First-principles data

According to Boltzmann equation in r2SCAN+rVV10, NiPtS2Cl2 (P2/m) (remark: without scattering by spins) has a ratio of the lattice thermal conductivity in r2SCAN with dispersion forces at 300 K in the best direction to that in the worst of 20.4, a lattice thermal conductivity in its worst direction at 300 K by the Boltzmann equation in r2SCAN of 1.18 W/(m K) and a mean lattice thermal conductivity at 300 K by the Boltzmann equation in r2SCAN of 15.08 W/(m K).